- surface reaction MoCl* + H* → Mo* + HCl* on the Si-terminated Mo5Si3(110) surface: optB88-vdW//rev-vdW-DF2 (remark: the same calculation in rev-vdW-DF2 missed its lab check; the saddle is mainly another motion than the bond's breaking) activation energy relative to the separately adsorbed reactants 2.53 eV
- C_S point defect in suspended monolayer 1T-PtS2: HSE06 (remark: a hybrid suits the metal reservoir poorly; a lower bound, as the guest's own compounds aren't counted; not checked against measurements) E_f(q=0) under Pt-rich conditions with graphite as the C reference 3.23 eV, E_f(q=0) under S-rich conditions with graphite as the C reference 3.95 eV